Calculated properties

compound & space group & case & functional & remark & result \\
\hline
baddeleyite-type hafnium(IV) oxide & - & Cu at an interstitial site neighboring Sc incorporated on the Hf sublattice, charge -1, spin 1/2, about C1 symmetry, nucleus: Cu with 3 O at 1.94 to 2.27 Å, 1 Sc at 2.58 Å and 3 Hf at 2.58 to 2.75 Å, part of the defect and with the most spin & HSE06 hybrid DFT & not checked against measurements; this charge is never the stable one & CQ(⁶³Cu) -47.2 MHz; quadrupole asymmetry parameter 0.38 \\
monoclinic (P21/c) ZrO2 with Sc on 6.25% of the cation sites and W on 3.12% of the cation sites & - & stress-free, one quasi-random Zr29Sc2WO64 cell & DFT (PBEsol) & - & orientationally averaged static dielectric constant, clamped cell 21.0; minimum principal static dielectric constant (clamped, constant strain) 17.1; intermediate principal static κ at fixed strain 21.9; greatest principal value of the static relative permittivity tensor at zero strain change 24.1 \\
breaking of the Si-O bond in a cluster model of SiO2, SiF3-OSiH3, on reaction with HF in the aqueous phase & - & 1 further explicit water, etchant at 1 mol/L, associative path & ωB97M-V/SMD//B3LYP-D4 & this method missed its lab check; no saddle was found, so a constrained structure stands in for it & TS3 electronic energy (Si-O bond breaks, vs. free reactants) -3.2 kJ/mol \\
the reaction Rh(acac)(CO)2* → Rh(CH3C(O)CHC(CH2)O)(CO)2* + H* on Rh(211) precovered with 7.9 NH per nm² & - & 1.78 nm² cell, acac: acetylacetonate & r²SCAN+rVV10//rev-vdW-DF2 & the same calculation in rev-vdW-DF2 missed its lab check on clean surfaces' barriers; the slab's lower magnetic state isn't used & Ea from the adsorbed reactant 1.39 eV; saddle-point energy with respect to the gaseous reactant -0.86 eV \\
MoSi2 & I4/mmm & free-standing 2.94 nm thick (110) film, 13 atomic layers, with 5.6 H atoms/nm² adsorbed in an ordered layer on the top face, 300 K, current along [1-10] & PBEsol on rescaled r²SCAN geometries & not checked against measurements & ballistic-limit G/W (chemical potential shift Δμ = -0.2 eV) 8.70 G₀/nm; ballistic-limit G/W (chemical potential shift Δμ = -0.1 eV) 7.92 G₀/nm; ballistic-limit G/W (chemical potential shift Δμ = +0.1 eV) 9.52 G₀/nm; ballistic-limit G/W (chemical potential shift Δμ = +0.2 eV) 8.91 G₀/nm \\
dried amorphous SiO2, with strained, exposed Si and 1.4 free OH per nm² & - & surface O atom (bonded to 2 Si, and to Al of the adsorbate; 3.0 Å below the adsorbate-free surface's top heavy atom) beside the adsorbed product of the step O-H* + AlMe3 → O-AlMe2* + CH4, coverage 0.69 per nm² & PBEsol ΔSCF on r²SCAN+rVV10 geometries & its lab check passed, but had no case like this; one small patch, and a learned potential made the glass; the surface is metastable, as it has a lower form; the product may have lower forms & EB(O 1s) (adsorbate-free surface E_vac = 0, calibrated to one experimental line) 538.81 eV; oxygen 1s core-electron binding energy shift (ΔCEBE) from the same level in the substrate 0.64 eV \\
reaction Ni(tmeda)Cl2* → Ni(tmeda)Cl* + Cl* on Ni/Si-terminated NiSi(111) precovered with 2.6 H per nm² & - & 1.54 nm² cell, tmeda: tetramethylethylenediamine & RPBE//rev-vdW-DF2 & may be bound too weakly, as this method favours another spin; it binds differently on the clean surface & transition-state energy relative to that on the clean surface, both referenced to the gas phase 0.53 eV \\
non-crystalline In-Zn oxide of metal composition In:Zn = 5:1 & - & Zn atom (bonded to 4 O; 3.05 Å from the defect) at an O vacancy (charge +2; the missing O was bonded to 3 In; nearest metals In at 2.1 Å, In at 2.1 Å, In at 2.7 Å, Zn at 3.0 Å and In at 3.8 Å) & HSE06 on r²SCAN geometries & such values missed their lab check; a learned potential made the glass & ⁶⁷Zn quadrupole coupling C_Q (eQV_zz/h) -23.9 MHz \\
single Au adatom at an A step (with a square microfacet) of Zn(0001) & - & - & transition-state theory on RPBE with r²SCAN+rVV10's prefactor & the same calculation in r2SCAN+rVV10 missed its lab check on barriers & per-path rate constant for hopping along the foot of the step at 25 °C 1.5e+07 s⁻¹; per-path rate constant for hopping along the foot of the step at 100 °C 1.6e+08 s⁻¹; per-path rate constant for hopping along the foot of the step at 250 °C 2.5e+09 s⁻¹; per-path rate constant for hopping along the foot of the step at 400 °C 1.1e+10 s⁻¹ \\
non-crystalline In-Zn oxide of metal composition In:Zn = 1:2 & - & Zn atom (bonded to 4 O; 2.41 Å from the defect) at interstitial H (charge -1; as a hydroxyl; nearest metals Zn at 2.4 Å, Zn at 2.5 Å, Zn at 2.5 Å, Zn at 2.5 Å and In at 3.1 Å) & r2SCAN meta-GGA & not checked against measurements; a learned potential made the glass; it may ionize in a larger cell; metals trap two of the electrons, and in HSE06 such forms are almost never as stable as charge +1; includes a lasting rearrangement of the glass; without the cell's charged background, about 0.2 eV higher per unit of positive charge; with the core hole its sign may differ & Zn 1s binding energy shift in the initial-state approximation, relative to the Zn mean in the pristine film -0.22 eV; initial-state chemical shift of the Zn 1s XPS binding energy from the same atom's defect-free value 0.09 eV \\
4H-carborundum & P6_3mc, No. 186 & Sc incorporated on the Si sublattice neighboring Cl incorporated on the C sublattice, in its lowest form at each charge & DD-r²SCAN & not checked against measurements & relaxation volume for q = +1, EF at the VBM 19.7 Å^3; ΔV_rel (q = +1, EF = EC) 20.2 Å^3; strain derivative of the defect formation energy, dE_f/dε, for biaxial tension in the (001) plane, q = +1, EF at the VBM -726 meV/%; minimum ∂E_form/∂ε over orientations, uniaxial tension along [100] with lateral relaxation, charge state +1, Fermi level at Ev -294 meV/%; max. dE_f/dε over orientations (uniaxial stress ∥ [100], tensile ε > 0, q = +1, EF = E_VBM) -280 meV/% \\
clean (110) surface of tungsten & - & band of the C-C stretch of CH3 bonded to C (mixed with the wag of CH2 bonded to C and Ru; rock of CH2 bonded to C and Ru; the higher in wavenumber of 2 such; one mode per cell) at the reacting site after the step Ru(dmbd)(CO)3 → Ru(dmbd)(CO)2* + CO* (dmbd = 2,3-dimethylbutadiene), 1.1 nm² cell & DFT (PBEsol) & not checked against measurements; the product may have lower forms & surface-normal component of the infrared intensity per cell 0.0 km/mol \\
GaN(000-1) surface with hydrogen adatoms & - & reaction GeH4(g) + H* → GeH3* + H2(g) (exchange with a surface group; the molecule's Ge atom gives one of its own H atoms to the leaving group, and takes the surface's) at a surface N atom, H on three top atoms in four, 1.05 nm² cell & r²SCAN+rVV10 & - & product-state bond length of the newly formed Ge–N bond 1.87 Å; product-state bond length of the newly formed Ge–H bond 1.53 Å \\
La on W's site in amorphous W39Si23N38 & - & mean over sites & r2SCAN meta-GGA & a learned potential made the glass & net Bader charge of La 1.37 e; volume of the Bader basin of La 18.0 Å^3; atomic magnetic moment of La 0 Bohr magnetons; minimum interatomic distance to La 2.38 Å \\
HCOOH* → HCOO* + H* reaction on toluene-precovered (1.1 toluene/nm²) Mo(110) & - & 1.75 nm² cell & r²SCAN+rVV10//rev-vdW-DF2 & the same calculation in rev-vdW-DF2 missed its lab check on clean surfaces' barriers; the clean surface's cell may differ in width & transition-state energy relative to that on the clean surface, both referenced to the gas phase -0.05 eV \\
dissociation of adsorbed SiH2I2 into adsorbed SiHI2 and adsorbed H on the Si-terminated (011) surface of PtSi (b < a < c setting) precovered with 6.3 I per nm² & - & 1.58 nm² cell & rev-vdW-DF2 & this method missed its lab check on clean surfaces' barriers & saddle-point energy with respect to the gaseous reactant 1.43 eV \\
gallium dangling bond back-bonded to three nitrogen atoms near the interface of SiO2 on polar Al0.25Ga0.75N faces & - & 0.6 Å into the Al0.25Ga0.75N from interface 1, the metal face, (0001), of Al0.25Ga0.75N against SiO2, total charge 0, reaction: among the atoms of Ga-H + HF, a step that breaks Ga-H and F-H and forms Al-F and H-H & HSE06 hybrid DFT & one path at one site in one model; a more direct path may be much lower; an end point may not be fully relaxed; the path dips below its start; not checked against measurements & barrier for the forward reaction 0.12 eV \\
ZnF2 surface with (110) orientation & - & reaction Zn(DME)* + 2 F* → Zn vacancy + ZnF2(DME)(g) (DME = 1,2-dimethoxyethane) at a top Zn atom (originally bonded to 5 F), 1.65 nm² cell & rev-vdW-DF2//r²SCAN+rVV10 & not checked against measurements & energy required for desorption of the etch product 3.85 eV \\
amorphous InGaZnO_x (In/Ga/Zn molar ratio 10/1/1) & - & metal atom (of those within 4 Å) whose 1s level changes most at interstitial H (charge +1) & LAK ΔSCF on r²SCAN geometries & not checked against measurements; a learned potential made the glass; without the cell's charged background, about 0.2 eV higher per unit of positive charge; some sites aren't minima in HSE06; some sites include a lasting rearrangement of the glass & In 3d XPS binding-energy shift from the element's average in the defect-free film (mean over 22 In-occupied sites) 0.09 eV; lowest shift in In 3d core-electron binding energy (ΔCEBE) among 22 indium sites, measured from the indium mean in the defect-free film -0.37 eV; highest In 3d core-level shift among 22 In sites, relative to the mean In 3d binding energy of the defect-free film 0.59 eV; In 3d core-level shift (CLS) averaged over the 8 sites with 5 O as bonded neighbours and referenced to the mean In binding energy in the defect-free film 0.18 eV; In 3d core-level shift (CLS) averaged over the 13 sites with 6 O as bonded neighbours and referenced to the mean In binding energy in the defect-free film 0.03 eV \\
trinickel silicide & Pm-3m, No. 221 & vanadium interstitial migration & r2SCAN meta-GGA & not checked against measurements & in-plane migration barrier, (010) plane 0.97 eV; upper-bound activation energy for migration in three dimensions 1.15 eV; formation energy of the highest transition state for V migration, referenced to bulk V 4.92 eV \\
gaseous AlMe(NEtMe) & - & name: (ethylmethylamido)(methyl)aluminium & G0W0@ωB97X-D3(BJ)//ωB97X-D3(BJ) & not checked against measurements & electron binding energy of occupied level 13, numbered downward from the highest with degenerate levels taken together 19.3 eV; electron binding energy of occupied level 14, numbered downward from the highest with degenerate levels taken together 21.6 eV; electron binding energy of occupied level 15, numbered downward from the highest with degenerate levels taken together 21.9 eV; electron binding energy of occupied level 16, numbered downward from the highest with degenerate levels taken together 23.8 eV; electron binding energy of occupied level 17, numbered downward from the highest with degenerate levels taken together 27.2 eV \\
vitreous GeSe2 & - & reaction Ge-Se + HCl → Ge-Cl + H-Se of one molecule with one Ge-Se bond, at one 2.35 Å bond picked as typical, with the attacked Ge bonded to 4 Se, and the leaving Se to 2 Ge at an angle of 107° to the bond, with the molecule beside it, before it reacts & r²SCAN+rVV10 & a learned potential made the glass & Bader effective charge of the Ge being attacked 0.98 e; Bader effective charge of the departing Se atom -0.46 e; Bader charge of the chlorine from the molecule -0.39 e; AIM charge on the hydrogen atom being transferred 0.32 e \\
rhombohedral diantimony tritelluride & - & Br incorporated on the Te sublattice, on the 3a site with 6 Sb neighbours at a mean 3.17 Å, in the growth that favours it most, with chemical potentials relative to the elements of -1.08 eV for Br and -0.22 eV for Te & r²SCAN+rVV10 with HSE06 band edges + a hydrogenic model with r²SCAN's band mass & an unsure finite-size correction; not checked against measurements & E_f(q = 0, EF = E_VBM) 0.70 eV \\
gallium monoarsenide & F-43m, No. 216 & Sb substituting for As at the Ga core of a 90° Shockley partial, Burgers vector 1/6⟨112⟩, line along ⟨110⟩, glide plane (111), core structure: glide set, with the double-period reconstruction, one defect per 16.0 Å of line & r2SCAN meta-GGA & not checked against measurements & Fermi level above the bulk VBM at which the defect at the core changes between charge states +2 and 0 0.26 eV \\